Simulation summary

crystal, space group, system, functional, theoretical energy band gap [eV], measured
zinc(II) oxide, "P3m1, trigonal", "+3.6% biaxial strain in the (0001) plane, other dimensions held", TASK, 2.01, unstrained ZnO (P63mc): band gap 3.2 eV (bulk)
Sc₃CoCu₂, "P4/mmm, tetragonal", -, WC, 0.00, -